Task: estimate the RPBE result for Co-doped Σ9 (114)[1-10] symmetric tilt grain boundary of fcc Rh (A = 1.23 nm² per solute) (remark: only its sign in r2SCAN was checked against measurements; the fracture surfaces are metastable).
Answer: free-surface minus interface segregation energy per solute atom (Rice-Wang, negative = embrittling), with the solute at its as-cleaved surface site 0.08 eV

Task: estimate the r2SCAN meta-GGA result for N on O's site in amorphous InGaZnO4 of low density (5.24 g/cm³) (mean over sites) (remark: a learned potential made the glass; not checked against measurements, and a related check on crystals missed; the RPA puts such levels lower in energy).
Answer: (1+/1-) thermodynamic transition level below the conduction band edge 0.86 eV

Task: estimate the RPBE result for interstitial F (F_i) in CuAl2 (I4/mcm) (remark: not checked against measurements).
Answer: E_f − E_f,min for F sites, Cu-rich limit bounded by zero native defect formation energy 0.00 eV, E_f − E_f,min for F sites, Al-rich limit bounded by zero native defect formation energy 0.00 eV and formation energy above that of the most favorable F site, for chemical potentials at the middle of their allowed range 0.00 eV

Q: What does r2SCAN-D4//PBE0-D3(BJ) give for the gas-phase reaction Co(dmap)2 → Co(dmap) + dmap (dmap: 1-dimethylamino-2-propoxo) (remark: not checked against measurements)?
A: The enthalpy of bond dissociation at 298 K is 466.5 kJ mol⁻¹.

Task: estimate the LAK on r2SCAN geometries result for an O atom (bonded to 3 In and 1 Zn; 3.87 Å from the defect) at interstitial H (charge -1; as H on metal; nearest metals Zn at 1.7 Å, In at 2.0 Å, Zn at 2.7 Å, In at 2.8 Å and In at 3.2 Å) in a-In-Zn-O (cation ratio In:Zn = 2:1) (remark: such values missed their lab check; a learned potential made the glass; usually not the lowest form at this charge).
Answer: C_Q (e²qQ/h) of ¹⁷O 1.90 MHz

Q: What does DFT (PBEsol) give for P21/c ZrO2 co-doped with 3.12% Al and 3.12% Y on the cation sublattice, charge-compensated by vacancies on 1.56% of O sites (cell and ions relaxed to zero stress, single Zr30AlYO63 SQS cell) (remark: not checked against measurements)?
A: The energy above the polar orthorhombic phase (Pca2_1) is -49.0 meV per formula unit.

Q: What does HSE06 on r2SCAN geometries give for an O atom (bonded to 1 In and 2 Ga; 2.40 Å from the defect) at an O vacancy (charge +2; the missing O was bonded to 1 Ga and 2 Zn; nearest metals Zn at 1.9 Å, Zn at 2.1 Å, Ga at 2.6 Å, Ga at 3.1 Å and Zn at 3.2 Å) in a-InGaZnO (In:Ga:Zn = 1:1:2) (remark: such values missed their lab check; a learned potential made the glass)?
A: The C_Q (e²qQ/h) of ¹⁷O is -5.19 MHz.

Task: estimate the rev-vdW-DF2 result for CH2CN adsorbed on Ni-terminated δ-Ni2Si(100) (axes b < a < c).
Answer: net Bader charge of the adsorbate -0.41 e, ΔWF on adsorption, 1.05 nm² per adsorbate -0.05 eV and highest unscaled harmonic adsorbate frequency ω_max 3052 cm-1

Q: What does HSE06 hybrid DFT give for interstitial H near the interface of amorphous Al2O3 on amorphous InGa3Zn2O8 (1.9 Å into the amorphous Al2O3 from interface 1, bonded to 1 O at charge +1, bonded to 1 Ga at charge -1) (remark: one site in one model; shallow levels aren't counted)?
A: The charge state stable throughout the band gap of amorphous InGa3Zn2O8 is 1 e.

Task: estimate the r2SCAN+rVV10 result for polar orthorhombic (Pca21) Hf0.5Zr0.5O2 with Ge on 6.25% of the cation sites (clamped to the polar phase's (001) plane at -1% biaxial strain, in its own lowest orientation, one quasi-random Hf15Zr15Ge2O64 cell) (remark: not checked against measurements).
Answer: min(apc, bpc, cpc) 4.968 Å, median of the three pseudocubic lattice parameters 5.081 Å and longest pseudocubic lattice parameter 5.225 Å

Task: estimate the r2SCAN meta-GGA result for an O atom (bonded to 3 In and 1 Ga; 3.85 Å from the defect) at interstitial H (charge -1; as a hydroxyl; nearest metals Zn at 2.5 Å, Zn at 2.5 Å, In at 2.6 Å, In at 2.9 Å and In at 3.0 Å) in amorphous In-Ga-Zn oxide (In:Ga:Zn = 4:2:3) (remark: such values missed their lab check; a learned potential made the glass; it may ionize in a larger cell; metals trap two of the electrons, and in HSE06 such forms are almost never as stable as charge +1).
Answer: C_Q (e²qQ/h) of ¹⁷O 2.83 MHz and quadrupolar asymmetry parameter ηQ 0.85

Task: estimate the optB88-vdW//PBE0-D3(BJ) result for the gas-phase reaction WBr3 → WBr2 + Br (remark: not checked against measurements; a ground state's spin is unsure).
Answer: heat of reaction, ΔH, at 298 K 375.8 kJ mol⁻¹

Q: What does r2SCAN+rVV10 give for a C atom (bonded to 3 H and C; one of 4 alike) of intact adsorbed SiH3(NiPr2) on p(2×2) asymmetric-dimer reconstruction of clean Si(100) (adsorbate coverage of 0.85 per nm²) (remark: at best metastable, as a reacted form is lower)?
A: The C-H bond distance is 1.09 Å, the C–C bond length is 1.53 Å and the vertical offset Δz from the highest non-H atom of the pre-adsorption surface is 2.7 Å.

Q: What does optB88-vdW//r2SCAN+rVV10 give for the reaction Si(nPr)Cl3 → SiC3H7Cl* + Cl* + Cl* (in which further bonds part too; Si(nPr)Cl3 = trichloro(propyl)silane) on bare Ru(0001) (1.01 nm² cell) (remark: r2SCAN+rVV10 missed its lab check on barriers)?
A: The activation barrier relative to the adsorbed state is 0.45 eV and the TS energy relative to separated reactants is -0.46 eV.

Task: estimate the r2SCAN ΔSCF on r2SCAN+rVV10 geometries result for a Si atom (in C6H15O3Si; bonded to 3 O, and to 2 O of the surface) of the adsorbed product of the step O-H* + Si(OEt)4 → O-Si(OEt)3* + EtOH on HfO2(-111) (monoclinic, hydroxylated, 2.3 terminal OH nm⁻² + 2.3 bridging OH nm⁻²) (adsorbate coverage of 0.76 per nm²) (remark: not checked against measurements; the product may have lower forms).
Answer: core-level Si 2p3/2 binding-energy shift (relative to Si bonded to 4 O in gaseous Si(OEt)4) -0.35 eV, initial-state part of the Si 2p3/2 shift (relative to Si bonded to 4 O in gaseous Si(OEt)4) 1.02 eV and final-state (screening) part of the Si 2p3/2 shift (relative to Si bonded to 4 O in gaseous Si(OEt)4) -1.37 eV

Task: estimate the ωB97X-D3(BJ) result for gaseous CdBr2⁻ (doublet, anion of: cadmium dibromide).
Answer: centre-to-ligand Cd–Br distance 2.613 Å and ∠Br–Cd–Br 119 degrees